## cadmium telluride, Na on the Cd site next to a vacant Te site, net charge -1 e
r²SCAN results
mean Bader charge on 2 Te atoms at 5.4 Å from the defect centre: -0.62 e